1. ordered Sn₀.₂₅Si₀.₇₅ [P-4m2, no. 115], +2% biaxial strain in the (110) plane: DFT (PBE) strain perpendicular to the (110) plane -1.609 %
2. La2NiTi3O10 [I-4m2], -1.5% biaxial strain in the (110) plane: DFT (PBEsol) strain perpendicular to the (110) plane 1.081 %